DFT results

DFT (PBEsol) run on Cr3Pt [Pm-3m] finished: formation energy per atom = 0.02 eV atom⁻¹